Q: What does HSE06 ΔSCF on r2SCAN geometries give for an O atom (neighbours Ga at 1.99 Å (which has 6 O), In at 2.22 Å (4 O), In at 2.23 Å (6 O), In at 2.36 Å (4 O); 2.64 Å from the defect) at interstitial H (charge -1; as H on metal; nearest metals In at 1.8 Å, In at 2.0 Å, Ga at 2.4 Å, Ga at 3.3 Å and Ga at 3.6 Å) in amorphous InGaO_x (In/Ga = 2/1) (remark: not checked against measurements; a learned potential made the glass; usually not the lowest form at this charge; without the cell's charged background, about 0.2 eV higher per unit of positive charge)?
A: The core-electron binding energy shift ΔCEBE of O 1s from the O mean in the defect-free film is -0.78 eV.

Task: estimate the HSE06 ΔSCF on r2SCAN geometries result for an O atom (of a hydroxyl; neighbours Zn at 1.99 Å (which has 5 O), In at 2.25 Å (6 O), In at 2.33 Å (5 O); H at 0.988 Å; 0.99 Å from the defect) at interstitial H (charge +1; as a hydroxyl; nearest metals Zn at 2.5 Å, In at 2.8 Å, In at 2.9 Å, In at 2.9 Å and In at 3.0 Å) in amorphous oxide with a metal composition of In:Ga:Zn = 10:1:1 (remark: a learned potential made the glass; without the cell's charged background, about 0.2 eV higher per unit of positive charge).
Answer: core-electron binding energy shift ΔCEBE of O 1s from the O mean in the defect-free film 1.44 eV

Task: estimate the r2SCAN ΔSCF on r2SCAN+rVV10 geometries result for an O atom (in C3H8AlO2; bonded to C and Al, and to Hf of the surface) of the adsorbed product of the step O-AlMe(OiPr)* + H2O → O-Al(OH)(OiPr)* + CH4 (earlier: AlMe2(OiPr) monomer binds at O-H and loses Me as CH4) on hydroxylated monoclinic HfO2(-111), with 2.3 terminal OH and 2.3 bridging OH per nm² (coverage 0.76 per nm²) (remark: not checked against measurements; the product may have lower forms).
Answer: O 1s XPS chemical shift vs. the O atom bonded to C and Al in gas-phase dimethylaluminium isopropoxide (DMAI) -0.04 eV, initial-state part of the O 1s shift (relative to O bonded to C and Al in gaseous AlMe2(OiPr)) 1.18 eV and final-state (screening) part of the O 1s shift (relative to O bonded to C and Al in gaseous AlMe2(OiPr)) -1.22 eV

Task: estimate the HSE06 ΔSCF on r2SCAN geometries result for an O atom (neighbours In at 2.11 Å (which has 5 O), In at 2.13 Å (6 O), In at 2.24 Å (5 O), In at 2.45 Å (7 O); 2.63 Å from the defect) at interstitial H (charge -1; as H on metal; nearest metals Zn at 1.6 Å, In at 2.0 Å, In at 2.7 Å, Ga at 3.1 Å and In at 3.4 Å) in amorphous oxide with a metal composition of In:Ga:Zn = 3:1:1 (remark: not checked against measurements; a learned potential made the glass; usually not the lowest form at this charge; without the cell's charged background, about 0.2 eV higher per unit of positive charge).
Answer: core-electron binding energy shift ΔCEBE of O 1s from the O mean in the defect-free film -0.40 eV

Q: What does r2SCAN ΔSCF give for the N–vacancy complex (N_O–V_O) in rhombohedral LaAlO3 (charge +3, atom: O with 1 N at 1.64 Å, 1 Al at 1.84 Å and 3 La at 2.43 to 3.23 Å, 1.6 Å from the defect) (remark: such values missed their lab check)?
A: The ΔEB(O 1s) relative to the perfect crystal is 2.25 eV, the initial-state contribution to the O 1s core-level shift relative to the perfect crystal is 2.70 eV and the final-state term of the O 1s CLS (referenced to the defect-free bulk) is -0.45 eV.

Q: What does LAK ΔSCF on r2SCAN geometries give for an O atom (neighbours Ga at 1.85 Å (which has 4 O), Ga at 1.93 Å (3 O), Zn at 2.08 Å (4 O); 3.7 Å from the defect) at an O vacancy holding one H (charge -1; as H on metal; the missing O was bonded to 2 Ga and 1 Zn; nearest metals Ga at 1.8 Å, Ga at 1.9 Å, Ga at 3.1 Å, Ga at 3.1 Å and Zn at 3.3 Å) in amorphous Ga-Zn oxide (Ga:Zn = 2:1) (remark: not checked against measurements; a learned potential made the glass; metals trap two of the electrons; without the cell's charged background, about 0.2 eV higher per unit of positive charge)?
A: The core-electron binding energy shift ΔCEBE of O 1s from the O mean in the defect-free film is 0.05 eV.

Task: estimate the HSE06 ΔSCF on r2SCAN geometries result for the Ca–Sn complex (Ca_Ga–Sn_Ga) in β-Ga2O3 (charge 0, on the Ga site with 6 O at 1.94 to 2.07 Å, atom: O with 2 Ga at 1.87 to 2.07 Å, 1 Sn at 2.07 Å and 1 Ca at 2.30 Å, 2.1 Å from the defect) (remark: such values missed their lab check).
Answer: O 1s core-level shift relative to the same site in the perfect crystal 0.02 eV and O 1s XPS chemical shift vs. the mean of all oxygen sites in the defect-free crystal 0.12 eV

Task: estimate the HSE06 ΔSCF result for an O atom (bonded to 3 Al at 1.84 to 1.86 Å; 2.7 Å from the defect's centre; 5.0 Å into the amorphous Al2O3 from the interface at the Ga face (0001) of Al0.25Ga0.75N) at an O vacancy (charge +2; 3.6 Å into the amorphous Al2O3 from the interface at the Ga face (0001) of Al0.25Ga0.75N) in a stack of Al2O3 on (0001)-oriented Al0.25Ga0.75N (remark: atoms' shifts narrowly missed their lab check; one small model of the interface; the glass has partly ordered; includes a wider rearrangement of the stack).
Answer: O 1s XPS peak shift toward higher binding energy from the average position inside the amorphous Al2O3 before the defect is introduced 1.04 eV

Task: estimate the LAK ΔSCF on r2SCAN geometries result for the O atom (of those within 4 Å) whose 1s level changes most at an O vacancy (charge 0) in amorphous oxide with a metal composition of In:Ga:Zn = 4:2:3 (remark: not checked against measurements; a learned potential made the glass; some sites may ionize in a larger cell; some sites include a lasting rearrangement of the glass).
Answer: mean O 1s binding energy of the 4 sites bound to 1 In, 1 Ga and 1 Zn minus that of all O atoms in the defect-free film -0.47 eV

Q: What does HSE06 ΔSCF on r2SCAN+rVV10 geometries give for an O atom (in C2CoNO3; bonded to N) of the adsorbed product of the step Co(CO)3(NO) → Co(CO)2(NO)* + CO on β-Si3N4(0001) surface with 6.0 NH2 and 6.0 NH groups per nm² (0.67 nm⁻² coverage) (remark: not checked against measurements; the product may have lower forms; less sure, as electrons probably drifted into a level that the hole pulls down)?
A: The O 1s core-electron binding energy shift (ΔCEBE) relative to O bound to N in an isolated Co(CO)3(NO) molecule is -3.18 eV.

Q: What does r2SCAN ΔSCF on HSE06 geometries give for an O atom (bonded to 1 Al at 1.95 Å and 3 Hf at 2.15 to 2.25 Å; 4.5 Å from the defect's centre; 1.2 Å into the amorphous HfO2 from the interface) at interstitial H (charge -1; 3.5 Å into the amorphous HfO2 from the interface) in a stack of a-HfO2 on a-Al2O3 (remark: atoms' shifts narrowly missed their lab check; one small model of the interface; includes a wider rearrangement of the stack)?
A: The O 1s core-level shift relative to the same atom in the defect-free structure is -0.16 eV.

Task: estimate the r2SCAN ΔSCF result for Au on Ti's site in tetragonal SrTiO3 in I4/mcm (charge -1, atom: O with 1 Ti at 1.95 Å, 1 Au at 2.01 Å and 4 Sr at 2.59 to 2.98 Å, 2.0 Å from the defect) (remark: such values missed their lab check).
Answer: O 1s core-level shift relative to the same site in the perfect crystal 0.36 eV, O 1s XPS chemical shift vs. the mean of all oxygen sites in the defect-free crystal 0.35 eV, initial-state contribution to the O 1s core-level shift relative to the same site in the perfect crystal 0.57 eV and final-state term of the O 1s CLS (referenced to the equivalent site in the defect-free bulk) -0.21 eV

Task: estimate the PBEsol ΔSCF on HSE06 geometries result for an O atom (bonded to 1 H at 0.96 Å and 3 Hf at 2.18 to 2.25 Å; bonded to the added H; 5.9 Å into the monoclinic HfO2 from the interface) at interstitial H (charge +1; 5.6 Å into the monoclinic HfO2 from the interface) in a stack of m-HfO2(001)/a-SiO2 heterostructure (remark: atoms' shifts narrowly missed their lab check; one small model of the interface).
Answer: O 1s XPS peak shift on the binding-energy scale, measured from the mean position inside the defect-free monoclinic-phase HfO2 2.11 eV, O 1s ΔBE, initial-state part (ref. mean line inside defect-free m-HfO2) 1.36 eV and total minus initial-state O 1s binding-energy shift, both referenced to the average inside monoclinic HfO2 without the defect 0.75 eV

Task: estimate the HSE06 ΔSCF on r2SCAN+rVV10 geometries result for an O atom (in C4H10O2Sb; bonded to C and Sb; accepting an H bond from O; one of 2 alike) of the adsorbed product of the step O-H* + Sb(OEt)3 → O-Sb(OEt)2* + EtOH on hydroxylated α-Al2O3(0001) (15.3 bridging OH/nm²) (0.73 nm⁻² coverage) (remark: not checked against measurements; the product may have lower forms; less sure, as electrons probably drifted into a level that the hole pulls down).
Answer: core-level O 1s binding-energy shift (relative to O bonded to C and Sb in gaseous Sb(OEt)3) -1.59 eV

Task: estimate the r2SCAN ΔSCF on r2SCAN+rVV10 geometries result for an O atom (in O3; bonded to O, and to C of the surface) of reacted O3 (turned into CH3O3 (with CH3 from the slab, on Si)) on amorphous SiO2 with 2.1 OSiMe3 and 2.1 OH per nm² (coverage 0.69 per nm²) (remark: not checked against measurements; one small patch, and a learned potential made the glass; the surface is metastable, as it has a lower form; other products may be lower).
Answer: O 1s BE shift (reference: O attached to O in O3 vapor) -2.97 eV, initial-state contribution to the O 1s core-level shift relative to O bonded to O in gas-phase O3 -1.51 eV and core-hole relaxation part of ΔEB(O 1s) w.r.t. O bound to a neighbouring O in gas-phase O3 -1.46 eV

Q: What does HSE06 ΔSCF on r2SCAN+rVV10 geometries give for an O atom (bonded to O, and to 2 Zr of the surface) of intact adsorbed O3 on pristine (-111) facet of m-ZrO2 (0.75 nm⁻² coverage) (remark: not checked against measurements; less sure, as electrons probably drifted into a level that the hole pulls down)?
A: The O 1s BE shift (reference: O attached to O in O3 vapor) is -4.64 eV.

Task: estimate the HSE06 ΔSCF on r2SCAN geometries result for an O atom (neighbours Ga at 1.92 Å (which has 5 O), Zn at 2.03 Å (4 O), In at 2.19 Å (4 O), In at 2.27 Å (6 O); 2.66 Å from the defect) at an O vacancy holding two H (charge 0; as two H on metals; the missing O was bonded to 1 In, 1 Ga and 1 Zn; nearest metals Ga at 1.7 Å, Zn at 2.1 Å, In at 2.2 Å, Zn at 3.4 Å and Ga at 3.5 Å) in amorphous oxide with a metal composition of In:Ga:Zn = 2:1:2 (remark: not checked against measurements; a learned potential made the glass).
Answer: core-electron binding energy shift ΔCEBE of O 1s from the O mean in the defect-free film 0.30 eV

Task: estimate the PBEsol ΔSCF on HSE06 geometries result for an O atom (bonded to 1 In at 2.02 Å and 2 Hf at 2.11 to 2.12 Å; 2.4 Å from the defect's centre; 0.3 Å into the amorphous In3GaZn2O8 from the interface) at an O vacancy (charge 0; 0.7 Å into the amorphous In3GaZn2O8 from the interface) in a stack of a-HfO2 on a-In3GaZn2O8 (remark: atoms' shifts narrowly missed their lab check; one small model of the interface).
Answer: O 1s core-level shift relative to the same atom in the defect-free structure 0.16 eV, initial-state contribution to the O 1s core-level shift relative to the same atom without the defect 0.25 eV and final-state relaxation contribution to the O 1s BE shift vs. the same atom with no defect -0.09 eV

Task: estimate the LAK ΔSCF on r2SCAN geometries result for an O atom (neighbours In at 2.02 Å (which has 5 O), In at 2.13 Å (5 O), In at 2.15 Å (5 O); 3.08 Å from the defect) at interstitial H (charge -1; as H on metal; nearest metals Zn at 1.8 Å, In at 1.8 Å, Zn at 3.2 Å, Ga at 3.4 Å and Ga at 3.7 Å) in amorphous oxide with a metal composition of In:Ga:Zn = 4:1:1 (remark: not checked against measurements; a learned potential made the glass; usually not the lowest form at this charge; includes a lasting rearrangement of the glass; without the cell's charged background, about 0.2 eV higher per unit of positive charge).
Answer: core-electron binding energy shift ΔCEBE of O 1s from the O mean in the defect-free film -0.57 eV

Task: estimate the HSE06 ΔSCF on r2SCAN+rVV10 geometries result for a surface O atom (bonded to 2 La, and to Al of the adsorbate; accepting an H bond from O; 0.4 Å below the adsorbate-free surface's top heavy atom) beside the adsorbed product of the step O-H* + O-AlMe2* → (O)2AlMe* + CH4 (earlier: AlMe3 monomer binds at O-H and loses Me as CH4) on hydroxylated h-La2O3(0001) with 10.0 OH nm⁻² (0.83 nm⁻² coverage) (remark: its lab check passed, but had no case like this; one of several forms of this termination; the surface is metastable, as it has a lower form; the substrate's O line converged slowly; the product may have lower forms; a little less sure, as it converged slowly).
Answer: O 1s CLS relative to the substrate component 0.51 eV

Task: estimate the r2SCAN ΔSCF result for an O atom (of a hydroxyl; neighbours Ga at 2.15 Å (which has 5 O), In at 2.16 Å (5 O), In at 2.35 Å (6 O); H at 0.979 Å; 0.98 Å from the defect) at interstitial H (charge +1; as a hydroxyl; nearest metals Ga at 2.5 Å, In at 2.6 Å, In at 2.9 Å, Ga at 3.1 Å and Ga at 3.2 Å) in amorphous In-Ga oxide (In:Ga = 1:1) (remark: a learned potential made the glass; without the cell's charged background, about 0.2 eV higher per unit of positive charge).
Answer: core-electron binding energy shift ΔCEBE of O 1s from the O mean in the defect-free film 1.35 eV

Q: What does r2SCAN ΔSCF on HSE06 geometries give for an O atom (bonded to 3 Al at 1.77 to 2.00 Å; 2.2 Å from the defect's centre; 5.4 Å into the amorphous Al2O3 from the other interface) at an O vacancy (charge +2; 5.1 Å into the amorphous Al2O3 from the interface) in a stack of amorphous Al2O3 on amorphous InGaZnO4 (remark: atoms' shifts narrowly missed their lab check; one small model of the interface; includes a wider rearrangement of the stack)?
A: The O 1s XPS peak shift toward higher binding energy from the average position inside the amorphous Al2O3 before the defect is introduced is 1.11 eV.

Q: What does HSE06 ΔSCF on r2SCAN geometries give for an O atom (neighbours Ga at 1.91 Å (which has 4 O), Ga at 2.06 Å (5 O), In at 2.24 Å (6 O), In at 2.30 Å (5 O); 2.44 Å from the defect) at an O vacancy (charge 0; the missing O was bonded to 2 In and 1 Ga; nearest metals In at 1.9 Å, In at 2.1 Å, Ga at 2.1 Å, In at 3.4 Å and In at 3.5 Å) in amorphous InGaO_x (In/Ga = 3/1) (remark: not checked against measurements; a learned potential made the glass; it may ionize in a larger cell)?
A: The core-electron binding energy shift ΔCEBE of O 1s from the O mean in the defect-free film is 0.07 eV.

Q: What does PBEsol ΔSCF on HSE06 geometries give for an O atom (bonded to 2 Al at 1.77 to 1.87 Å and 1 In at 2.16 Å; 2.4 Å from the defect's centre; 0.6 Å into the amorphous Al2O3 from the interface) at an O vacancy (charge 0; 0.4 Å into the amorphous Al2O3 from the interface) in a stack of a-Al2O3 on a-In3GaZn2O8 (remark: atoms' shifts narrowly missed their lab check; one small model of the interface)?
A: The O 1s core-level shift relative to the same atom in the defect-free structure is -0.07 eV, the initial-state contribution to the O 1s core-level shift relative to the same atom without the defect is 0.02 eV and the final-state relaxation contribution to the O 1s BE shift vs. the same atom with no defect is -0.09 eV.

Q: What does HSE06 ΔSCF on r2SCAN+rVV10 geometries give for an O atom (in CHO; bonded to C, and to Zn of the surface) of reacted HCOOH (split into OH (on Zn) and CHO (on O and Zn)) on hydroxylated wz-ZnO(0001) (5.6 μ-OH nm⁻²) (0.92 nm⁻² coverage) (remark: not checked against measurements; the slab has an unscreened polarization field; other products may be lower)?
A: The O 1s core-electron binding energy shift (ΔCEBE) relative to O bound to C in an isolated HCOOH molecule is -3.39 eV.

Task: estimate the HSE06 ΔSCF on r2SCAN geometries result for an O atom (neighbours Ga at 1.82 Å (which has 4 O), Ga at 1.89 Å (4 O), Ga at 2.12 Å (5 O); 2.59 Å from the defect) at an O vacancy (charge 0; the missing O was bonded to 3 Ga; nearest metals Ga at 1.4 Å, Ga at 1.7 Å, Ga at 2.1 Å, Ga at 3.1 Å and Ga at 3.6 Å) in amorphous InGaO_x (In/Ga = 1/5) (remark: not checked against measurements; a learned potential made the glass).
Answer: core-electron binding energy shift ΔCEBE of O 1s from the O mean in the defect-free film -0.41 eV

Task: estimate the r2SCAN ΔSCF on r2SCAN+rVV10 geometries result for an O atom (in C3NiO3; bonded to C; O-C 1.14 Å) of the adsorbed product of the step Ni(CO)4 → Ni(CO)3* + CO* on clean Ir(111) (0.98 nm⁻² coverage) (remark: not checked against measurements; the product may have lower forms; a charge-transfer final state, so the main line may lie higher).
Answer: ΔBE(O 1s) vs. O bonded to C in Ni(CO)4(g) (adsorbate-free surface work function Φ added) -2.23 eV and O 1s BE shift due to final-state effects, referenced to O bound to C in Ni(CO)4 vapor (WF of the adsorbate-free surface added to the BE) -2.59 eV

Task: estimate the r2SCAN ΔSCF result for an O atom (neighbours In at 2.12 Å (which has 5 O), In at 2.15 Å (6 O), In at 2.21 Å (3 O); 3.06 Å from the defect) at an O vacancy with one H 2.1 Å away (charge -1; as H on metal; the missing O was bonded to 2 In and 2 Zn; the metals nearest to the vacant site are In at 1.4 Å, Zn at 2.2 Å, Zn at 2.6 Å, Zn at 2.7 Å and In at 2.7 Å) in amorphous oxide with a metal composition of In:Ga:Zn = 5:1:6 (remark: not checked against measurements; a learned potential made the glass; the structure isn't a minimum in HSE06; it may ionize in a larger cell; metals trap two of the electrons, and in HSE06 such forms are almost never as stable as charge +1; without the cell's charged background, about 0.2 eV higher per unit of positive charge).
Answer: core-electron binding energy shift ΔCEBE of O 1s from the O mean in the defect-free film -0.67 eV

Q: What does HSE06 ΔSCF on r2SCAN geometries give for the O atom (of those within 4 Å) whose 1s level changes most at an O vacancy holding two H (charge 0) in amorphous oxide with a metal composition of In:Ga:Zn = 1:3:2 (remark: not checked against measurements; a learned potential made the glass; some sites aren't minima in HSE06; some sites include a lasting rearrangement of the glass)?
A: The O 1s XPS binding-energy shift from the element's mean in the defect-free film (8-site average) is -0.28 eV, the O 1s chemical shift with respect to the average O 1s binding energy in the defect-free film, lowest of 8 sites is -1.18 eV, the highest of 8 site-resolved oxygen 1s binding-energy shifts, with the oxygen mean in the defect-free film taken as zero is 0.42 eV and the 1σ scatter in ΔEB(O 1s) over 8 sites is 0.45 eV.

Q: What does r2SCAN ΔSCF on r2SCAN+rVV10 geometries give for an O atom (bonded to N, and to Al of the surface) of intact adsorbed N2O on bare AlN(10-10) surface (1.08 nm⁻² coverage) (remark: not checked against measurements)?
A: The O 1s core-electron binding energy shift (ΔCEBE) relative to O bound to N in an isolated N2O molecule is -5.33 eV, the initial-state contribution to the oxygen 1s chemical shift from oxygen bonded to nitrogen in N2O vapour is -2.57 eV and the final-state contribution to the O 1s core-level shift relative to O bonded to N in gas-phase N2O is -2.76 eV.

Q: What does r2SCAN ΔSCF on HSE06 geometries give for an O atom (bonded to 1 S at 1.59 Å and 2 Al at 1.83 to 2.13 Å; bonded to the added S; 1.7 Å into the amorphous Al2O3 from the interface) at an O vacancy with added S (charge +6; 0.9 Å into the amorphous Al2O3 from the interface) in a stack of a-Al2O3 on a-InGaZn4O7 (remark: atoms' shifts narrowly missed their lab check; one small model of the interface; includes a wider rearrangement of the stack; an unsure alignment; atoms move off their sites; the passivant doesn't stay bonded at the defect)?
A: The O 1s core-level shift relative to the same atom in the defect-free structure is 3.24 eV.

Q: What does r2SCAN ΔSCF give for the O atom (of those within 4 Å) whose 1s level changes most at an O vacancy holding one H (charge +1) in amorphous InZnO_x (In/Zn = 1/5) (remark: not checked against measurements; a learned potential made the glass; without the cell's charged background, about 0.2 eV higher per unit of positive charge; some sites include a lasting rearrangement of the glass)?
A: The O 1s XPS binding-energy shift from the element's mean in the defect-free film (19-site average) is 0.08 eV, the O 1s chemical shift with respect to the average O 1s binding energy in the defect-free film, lowest of 19 sites is -0.84 eV, the highest of 19 site-resolved oxygen 1s binding-energy shifts, with the oxygen mean in the defect-free film taken as zero is 0.62 eV, the chemical shift of the O 1s binding energy with respect to its average in the defect-free film, averaged over the 4 O atoms bound to 2 In and 2 Zn is 0.07 eV, the chemical shift of the O 1s binding energy with respect to its average in the defect-free film, averaged over the 5 O atoms bound to 1 In and 3 Zn is 0.08 eV and the mean shift in O 1s core-electron binding energy (ΔCEBE) across the 5 sites whose first coordination shell is 4 Zn, measured from the O average in the defect-free film is 0.30 eV.